First-principles data

When the gas-phase dissociation Cu(thd) → Cu + thd (thd: 2,2,6,6-tetramethyl-3,5-heptanedionato) is calculated with B2GP-PLYP-D3(BJ)//ωB97X-D3(BJ) (remark: not checked against measurements), the bond dissociation energy at 0 K is 3.58 eV.

When the reaction Ti(CH3)* + H* → Ti* + CH4* on Al-terminated γ-TiAl(110) is calculated with harmonic transition-state theory on rev-vdW-DF2 (remark: this method missed its lab check on barriers; the saddle is only one stage's, and another may be higher; DFT didn't follow the whole path), the log10 of the forward rate constant in s⁻¹ (200 °C, per site at unit coverages) is 4.3, the log10 of the forward rate constant in s⁻¹ (300 °C, per site at unit coverages) is 6.0, the log10 of the forward rate constant in s⁻¹ (400 °C, per site at unit coverages) is 7.2 and the log10 of the backward rate constant in s⁻¹ (300 °C, per site at unit coverages) is 8.9.

When a Ga atom (neighbours O at 1.83, 1.92, 1.92 and 2.06 Å; H at 1.71 Å; nearest metal Zn at 2.89 Å; 1.71 Å from the defect) at interstitial H (charge -1; as H on metal; nearest metals Ga at 1.7 Å, In at 2.0 Å, In at 2.4 Å, In at 3.2 Å and Ga at 3.4 Å) in amorphous InGaZnO4 of low density (4.75 g/cm³) is calculated with DFT (r2SCAN) (remark: not checked against measurements; a learned potential made the glass; usually not the lowest form at this charge; without the cell's charged background, about 0.2 eV higher per unit of positive charge; with the core hole its sign may differ), the initial-state Ga 1s binding-energy shift (relative to its element's mean in the defect-free film) is -0.06 eV and the initial-state Ga 1s binding-energy shift (relative to the same atom without the defect) is -0.41 eV.

When the reaction Mo(CO)6 → Mo(CO)5* + CO on amorphous Si2N2O with 1.7 NH2, 3.4 OH and 3.4 NH per nm² (1.18 nm² cell, gas at 10 Pa) is calculated with transition-state theory on optB88-vdW//r²SCAN+rVV10 (remark: r2SCAN+rVV10 missed its lab check on sticking probabilities; its edge-sharing tetrahedra may be unusually reactive; one patch of a glass that a learned potential made; the slab has a lower form), the Arrhenius activation energy of the reaction from the adsorbed state (250 °C) is 1.15 eV, the log10 of the rate constant of the reaction from the adsorbed state in s⁻¹ (250 °C) is 2.1, the log10 of the reverse rate constant in s⁻¹ (250 °C) is 8.7 and the log10 of the reaction probability per collision (250 °C) is -8.8.

We ran CCSD(T)//ωB97X-D3(BJ) on the gas-phase ion-pair formation e⁻ + HfHF2 → HfF2⁺ + H⁻ + e⁻ (remark: not checked against measurements) and found that its thermochemical threshold energy at 0 K is 9.94 eV.

When a Zn atom (bonded to 4 O; 2.68 Å from the defect) at an O vacancy (charge +2; the missing O was bonded to 4 Zn; nearest metals Zn at 2.4 Å, Zn at 2.5 Å, Zn at 2.5 Å, Zn at 2.7 Å and Zn at 3.6 Å) in amorphous gallium zinc oxide with an atomic Ga:Zn ratio of 1:5 is calculated with HSE06 on r²SCAN geometries (remark: such values missed their lab check; a learned potential made the glass), the quadrupole coupling C_Q of ⁶⁷Zn is 37.1 MHz.

We ran B2GP-PLYP-D3(BJ)//ωB97X-D3(BJ) on the reaction C₂F₅Br(g) + e⁻ → CF₂Br⁺(g) + CF₃(g) + 2e⁻ (parent molecule: bromopentafluoroethane) (remark: this method's mean absolute error is over its lab check's limit) and found that its thermochemical threshold energy at 0 K is 12.16 eV.

We ran DFT (r2SCAN) on iridium in Fm3̄m (under a constant hydrostatic pressure of 4 GPa, in shear on (111) along [11-2], other stresses relaxed, stress and strain counted from the hydrostatic state) (remark: past the first instability in r2SCAN) and found that its strain enthalpy (at 12.2% shear strain) is 124.8 meV/atom, its strain enthalpy (at 14% shear strain) is 156.2 meV/atom, its strain enthalpy (at 15.1% shear strain) is 176.9 meV/atom and its strain enthalpy (at 17.5% shear strain) is 219.3 meV/atom.

When ScPd2Ga in Fm-3m (r2SCAN structure) is calculated with DFT-PBEsol (remark: the lattice has imaginary phonons at 295 K in one or more functionals), the product ρλ of resistivity and mean free path (constant mean free path) is 9.56 ×10⁻¹⁶ Ω m².

When the reaction chd* → cyclo[CH2CHCHCHCHCH]* + H* on Si-terminated C54-TiSi2(111) (chd: 1,3-cyclohexadiene) is calculated with RPBE//rev-vdW-DF2 (remark: the reactant is unbound in this method, so this means little), the activation barrier from the adsorbed reactant is 0.73 eV.

When a substitutional Cu impurity at the Sn site in rutile tin(IV) oxide (in its lowest form at each charge) is calculated with hybrid DFT (HSE06) (remark: the spin is unsure; the supercell may bias an open shell's anisotropy; not checked against measurements), the slope of the formation energy with tensile biaxial strain in the (001) plane (charge 0) is 62 meV/% and the slope of the formation energy with tensile strain under uniaxial stress along [100] (charge 0) is 13 meV/%.

We ran B2GP-PLYP-D3(BJ)//ωB97X-D3(BJ) on the gas-phase electron-impact dissociative ionization C₂F₅Cl + e⁻ → CF₃⁺ + CF₂Cl + 2e⁻ (parent molecule: chloropentafluoroethane) (remark: this method's mean absolute error is over its lab check's limit) and found that its thermochemical threshold energy at 0 K is 12.89 eV.

We ran harmonic transition-state theory on r²SCAN+rVV10//rev-vdW-DF2 on BH₃* → BH₂* + H* on Mo(110) precovered with 5.3 Cl/nm² (1.12 nm² cell) (remark: the same calculation in rev-vdW-DF2 missed its lab check on clean surfaces' barriers) and found that its log10 of the forward rate constant in s⁻¹ (200 °C) is 10.7, its log10 of the forward rate constant in s⁻¹ (300 °C) is 11.2 and its log10 of the forward rate constant in s⁻¹ (400 °C) is 11.6.

We ran HISS on interstitial Cl in amorphous In-Ga-Zn oxide (In:Ga:Zn = 1:3:2) (at a site where it rests at charge -1 as a chloride ion, with Cl bonded to Ga at 2.40 Å, Zn at 2.68 Å, Fermi level at the conduction band minimum, against ½Cl2) (remark: a learned potential made the glass; not checked against measurements; one site in one model) and found that its formation energy (charge -1) is -1.42 eV.

When the reaction (EtCp)* → cyclo[C(CHCH3)CHCHCHCH]* + H* on Al-terminated RuAl(100) is calculated with optB88-vdW//rev-vdW-DF2 (remark: not checked against measurements), the reaction energy (each species adsorbed separately) is -0.37 eV.

We ran PBEsol on r²SCAN+rVV10 geometries on anatase-phase TiO₂ with 2 In substituted for Ti and 1 O atom removed in a cell of 12 formula units (lowest arrangement found, stress-free, space group P1, the ideal anatase cell's axes a ≤ b) (remark: not checked against measurements) and found that its mean Born effective charge of Ti along a is 6.08 e, its mean Born effective charge of Ti along b is 5.32 e, its mean Born effective charge of Ti along c is 5.32 e, its mean Born effective charge of In along a is 3.75 e, its mean Born effective charge of In along b is 3.78 e and its mean Born effective charge of In along c is 3.97 e.

When a single Cu adatom on diamond(111), with one H on each top C atom is calculated with transition-state theory on PBEsol with r²SCAN+rVV10's prefactor (remark: the same calculation in r2SCAN+rVV10 missed its lab check on barriers; a lower site between the capping atoms may have been missed; only a scale, as the barrier is under 3 kT), the rate per path of hopping in the easiest direction (25 °C) is 5.8e+11 s⁻¹, the rate per path of hopping in the easiest direction (100 °C) is 6.3e+11 s⁻¹, the rate per path of hopping in the easiest direction (250 °C) is 7e+11 s⁻¹ and the rate per path of hopping in the easiest direction (400 °C) is 7.5e+11 s⁻¹.

We ran a collision-limit estimate on ωB97M-V//PBE0-D3(BJ) with Lindemann falloff on the gas-phase reaction Al(C2H5)2(dmap) → Al(C2H5)2 + dmap (dmap: 1-dimethylamino-2-propoxide) (remark: not checked against measurements) and found that its log10 of an upper bound on the rate constant in s⁻¹ (300 °C, in 100 Pa of N2) is -31.5.

When a rearranged form of bare β-Ga2O3(010), after replacing 0.7 O per nm² by 2 Br each (1.37 nm² cell) is calculated with rev-vdW-DF2//r²SCAN+rVV10 (remark: a rebuilt layer, which a real surface needn't reach), the shift of the vacuum level from the unmodified surface (against the potential deep in the slab) is -0.83 eV.

When the gas-phase dissociative electron attachment e⁻ + SeHF → SeH + F⁻ is calculated with CCSD(T)//ωB97X-D3(BJ) (remark: not checked against measurements), the thermochemical threshold energy at 0 K is -0.07 eV.

When an O atom (bonded to 3 Hf at 2.05 to 2.10 Å; 1.5 Å into the amorphous HfO2 from the interface) in a stack of a-La₂O₃-coated a-HfO₂ is calculated with hybrid DFT (HSE06) (remark: one small model of the interface), the intrinsic-atomic-orbital (IAO) charge of O (ground state) is -0.76 e.

When the intermediate in the aqueous cleavage of the Si-O bond of Si(CH3)3-OSiH3 (a cluster model of a low-k organosilicate) by HO2⁻ (keeping its O-O bond) (3 further explicit waters, etchant at 1 mol/L, associative path; at this point: adduct) is calculated with ωB97M-V/SMD//B3LYP-D4, the Si-O Wiberg bond order (bond to the leaving group) is 0.44, the intrinsic atomic orbital charge on the central Si is 1.50 e and the intrinsic atomic orbital charge on the leaving O is -1.02 e.

We ran r²SCAN+rVV10 on the etch step (*Si)2(*SiCl)SnCl + HCl(g) → (*Si)(*SiCl)SnCl2 + *SiH (HCl breaking the Sn-Si back bond; Sn in place of the reacting Si atom) on Si(100)-2×1 with the dangling bond of every dimer atom saturated by one Cl (1.18 nm² cell) (remark: not checked against measurements) and found that its adsorption energy before reaction (negative if bound) is -0.20 eV and its reaction energy (from the separated reactants to the product) is 0.16 eV.

When CrB-type calcium monosilicide in Cmcm (r2SCAN structure, axes c < a < b) is calculated with DFT (r2SCAN), the ballistic conductance per area (across the (001) plane) is 0.302 ×10¹⁵ S/m², the ballistic conductance per area (across the (100) plane) is 0.229 ×10¹⁵ S/m², the ballistic conductance per area (across the (010) plane) is 0.160 ×10¹⁵ S/m², the ballistic conductance per area (across the (110) plane) is 0.228 ×10¹⁵ S/m², the ballistic conductance per area (across the (101) plane) is 0.279 ×10¹⁵ S/m² and the ballistic conductance per area (across the (011) plane) is 0.289 ×10¹⁵ S/m².

We ran r²SCAN+rVV10 on an M-phase (P21/c) ZrO₂ (110) film with 8 layers of metal ions and vacuum on both sides (with 1 HCl taken up on each face per 39 Å² cell) (remark: not checked against measurements; sensitive to the arrangement of H; the k-mesh can miss a band edge) and found that its electron affinity (from the bulk band edge, mean of both faces) is 4.00 eV.

We ran r²SCAN+rVV10 on WCl5 adsorbed on a full inhibitor layer of butanethiol (bound by BuSH → C4H9S* + ½ H2; 5.6 per nm²) on bare TiN(100) (1.78 nm² cell) (remark: the reference layer relaxed to a lower form) and found that its shortest distance from the molecule's Cl to an inhibitor's H is 2.85 Å, its height of the precursor's W above the undisturbed layer's top heavy atom is 3.6 Å and its net Bader charge of the adsorbed molecule is -0.34 e.

We ran PBEsol (partly with r²SCAN force constants) + T-matrix and Boltzmann transport on a substitutional Ti impurity at the Ga site in wurtzite gallium mononitride (charge +1, no free-carrier scattering, 1e20 defects/cm³, averaged over directions) (remark: the same calculation in r2SCAN missed its lab check on dopants that give free carriers; the defect's scattering is probably a little low; from a small supercell, whose images affect the defect strongly) and found that its lattice thermal conductivity at 300 K (free paths limited by boundaries to 20 nm) is 18.3 W/(m K), its lattice thermal conductivity at 300 K (free paths limited by boundaries to 100 nm) is 46.4 W/(m K) and its lattice thermal conductivity at 300 K (free paths limited by boundaries to 1000 nm) is 98.9 W/(m K).

We ran RPBE on r²SCAN+rVV10 geometries on one Zr atom on free-standing monolayer 1T-PtSe2 with one Se vacancy in the upper face (remark: the same calculation in r2SCAN+rVV10 missed its lab check; may not be converged) and found that its energy relative to the free atom (at the transition state for passing through) is -3.60 eV and its energy relative to an adatom on the pristine sheet (at the transition state for passing through) is -0.31 eV.

When an O atom (bonded to 1 In and 2 Ga; 3.65 Å from the defect) at interstitial H (charge -1; as H on metal; nearest metals Ga at 1.8 Å, In at 2.0 Å, Ga at 2.8 Å, Ga at 3.0 Å and Ga at 3.2 Å) in amorphous 2:3:1 indium-gallium-zinc oxide is calculated with LAK on r²SCAN geometries (remark: such values missed their lab check; a learned potential made the glass; usually not the lowest form at this charge), the quadrupole coupling C_Q of ¹⁷O is 5.66 MHz.

We ran ωB97M-V//ωB97X-D3(BJ) on dissociative electron attachment to gas-phase InCl(OH)₂ producing InCl(OH)⁻ and OH (remark: not checked against measurements) and found that its thermochemical threshold energy at 0 K is 0.56 eV.

We ran HSE06-D3(BJ)//r²SCAN+rVV10 on the etch reaction ScF3(s) + 2 CH4(g) → ScF(CH3)2(g) + 2 HF(g) of bulk ScF₃ crystal in Pm-3m (remark: only r2SCAN+rVV10 has a lab check's verdict) and found that its overall reaction energy per atom removed is 8.83 eV.

When gadolinium and tantalum co-doped tetragonal-phase ZrO₂ (P42/nmc), at 3.12% and 3.12% of cation sites, respectively (stress-free, one quasi-random Zr30GdTaO64 cell) is calculated with r²SCAN+rVV10, the volume per cation site is 33.74 Å³.